Calculated properties

TiV5 (P-3m1)
functional: PET-OMat-S (machine-learned potential)
remark: without LO-TO splitting
highest optical phonon frequency at Γ: 259 cm^-1

Co4RuNi (P-6m2)
functional: r2SCAN+rVV10
DOS within ~0.2 eV of E_F: 0.771 states/eV per atom
spin polarization near the Fermi level: -39.04 %
largest on-site spin moment: 1.936 μ_B
orbital magnetic moment μ_L of the most magnetic species: 0.076 μ_B

Cd3Al2P4 (C2/c)
functional: DFT-r2SCAN
density: 4.321 g/cc
mean NN distance: 2.423 angstrom
lattice constant a: 10.95 angstrom
length of lattice vector b: 11.11 angstrom
unit-cell parameter c: 6.543 angstrom
β (conventional cell): 95.45 degrees

β-digallium triselenide, -2% uniaxial strain along [001]
functional: DFT-r2SCAN
maximum distance from Se to its first-shell neighbors: 2.470 angstrom
mean strain normal to the load axis: 0.513 %

Pt3Ni5Ge3Si5 (Cm)
functional: DFT-HSE06
V/N: 14 Å^3/atom

Zr2ScFe2Cu (I4mm), +3.6% biaxial strain in the (110) plane, other dimensions held
functional: DFT-PBEsol
calculated VBM–CBM gap: 0.0 eV

Sc4TeSe5 (C2), +1.2% uniaxial strain along [100]
functional: DFT-HSE06
lattice constant a: 12.00 angstrom
length of lattice vector b: 6.812 angstrom
unit-cell parameter c: 7.476 angstrom
density: 4.599 g/cc
mean NN distance: 2.694 angstrom
shortest Te nearest-neighbour distance: 2.852 angstrom

Mg3Zn3Se5Te (P3m1)
functional: DFT-r2SCAN
density: 4.297 g/cc
mean NN distance: 2.508 angstrom
lattice constant a: 4.160 angstrom
unit-cell parameter c: 20.41 angstrom
Mg-site bond length averaged over the 4 nearest neighbours: 2.575 angstrom